First-principles data

Calculations on a surface Al atom (bonded to F and 4 O, and to F of the adsorbate; 1.7 Å below the adsorbate-free surface's top heavy atom) beside intact adsorbed HF on amorphous Al<sub>2</sub>O<sub>3</sub> bearing 7.2 fluorine atoms per square nanometer (surface coverage 0.90 nm⁻²) with PBEsol ΔSCF on r2SCAN+rVV10 geometries (remark: its lab check passed, but had no case like this; one small patch, and a learned potential made the glass; the surface is metastable, as it has a lower form; at best metastable, as a reacted form is lower; a bond of the surface opens) yield an aluminum 2p3/2 core-electron binding energy shift (ΔCEBE) from the same level in the substrate of 0.87 eV.
With r2SCAN ΔSCF on r2SCAN+rVV10 geometries, we obtain for a surface Al atom (bonded to 6 Ni and 2 Al, and to F of the adsorbate; 0.2 Å above the adsorbate-free surface's top heavy atom; one of 2 alike) beside intact adsorbed TaF5 on bare NiAl(110) (coverage 1.08 per nm²) (remark: its lab check passed, but had no case like this) an aluminum 2p3/2 core-electron binding energy shift (ΔCEBE) from the same level in the substrate of 0.53 eV, an Al 2p3/2 BE shift from the substrate line (initial-state part only) of 0.50 eV and a final-state relaxation term in BE(Al 2p3/2) − BE(substrate Al 2p3/2) of 0.03 eV.
With r2SCAN ΔSCF on r2SCAN+rVV10 geometries, we obtain for a surface Al atom (bonded to 3 N, and to Cl of the adsorbate; level with the adsorbate-free surface's top heavy atom) beside reacted MoO2Cl2 (split into ClMoO2 (on Al and N) and Cl (on Al)) on pristine AlN(10-10) (surface coverage 1.08 nm⁻²) (remark: its lab check passed, but had no case like this; other products may be lower) an aluminum 2p3/2 core-electron binding energy shift (ΔCEBE) from the same level in the substrate of 0.74 eV, an Al 2p3/2 BE shift from the substrate line (initial-state part only) of 0.64 eV and a final-state relaxation term in BE(Al 2p3/2) − BE(substrate Al 2p3/2) of 0.10 eV.
Calculations on a surface Al atom (bonded to 6 Ru and 4 Al, and to Cl of the adsorbate; 0.1 Å below the adsorbate-free surface's top heavy atom) beside reacted TaCl5 (split into Cl4Ta (on Al and Ru) and Cl (on Al and Ru)) on pristine RuAl(110) (surface coverage 1.00 nm⁻²) with r2SCAN ΔSCF on r2SCAN+rVV10 geometries (remark: its lab check passed, but had no case like this; other products may be lower) yield an aluminum 2p3/2 core-electron binding energy shift (ΔCEBE) from the same level in the substrate of 0.77 eV, an Al 2p3/2 BE shift from the substrate line (initial-state part only) of 0.90 eV and a final-state relaxation term in BE(Al 2p3/2) − BE(substrate Al 2p3/2) of -0.13 eV.